Computed values

Crystal  Case  Method  Remark  Result
interstitial F in amorphous In-Ga-Zn oxide (In:Ga:Zn = 3:1:1)  charge -1, as a fluoride ion, with F bonded to In at 2.24 Å, In at 2.34 Å, In at 2.47 Å  DFT-r2SCAN  a learned potential made the glass  harmonic frequency of the defect's highest localized mode with the host clamped 314 cm^-1; net charge on that F (Bader partitioning) -0.81 e
interstitial O in amorphous Ga2O3  charge -2, as an oxide ion, with O bonded to Ga at 1.85 Å, Ga at 1.92 Å, Ga at 2.03 Å  DFT-r2SCAN  a learned potential made the glass  harmonic frequency of the defect's highest localized mode with the host clamped 649 cm^-1; net charge on that O (Bader partitioning) -1.32 e
interstitial O in amorphous In-Zn oxide (In:Zn = 5:1)  charge -2, as an oxide ion, with O bonded to In at 2.05 Å, In at 2.06 Å, In at 2.12 Å  DFT-r2SCAN  a learned potential made the glass  harmonic frequency of the defect's highest localized mode with the host clamped 670 cm^-1; net charge on that O (Bader partitioning) -1.30 e
substitutional chlorine impurity (Cl_O) in an amorphous oxide of In and Zn in the atomic ratio 1:2  charge +1, as a chloride ion, with Cl bonded to Zn at 2.33 Å, Zn at 2.59 Å, In at 2.72 Å  DFT-r2SCAN  a learned potential made the glass  harmonic frequency of the defect's highest localized mode with the host clamped 263 cm^-1; net charge on that Cl (Bader partitioning) -0.68 e
N on O's site in amorphous Ga-Zn oxide (Ga:Zn = 1:2)  charge -1, as a nitride ion, with N bonded to Ga at 1.87 Å, Ga at 1.90 Å, Zn at 1.98 Å, Zn at 2.01 Å  DFT-r2SCAN  a learned potential made the glass  harmonic frequency of the defect's highest localized mode with the host clamped 696 cm^-1; net charge on that N (Bader partitioning) -1.60 e